First-principles data

Task: estimate the HSE06 ΔSCF on r2SCAN geometries result for C on As's site next to a vacancy of As in zinc-blende GaAs (space group F-43m) (charge 0, atom: As with 4 Ga at 2.41 to 2.48 Å, 4.0 Å from the defect) (remark: such values missed their lab check; one k-point can split like atoms by about 0.3 eV).
Answer: core-level As 3d binding-energy shift (relative to the perfect crystal) 0.16 eV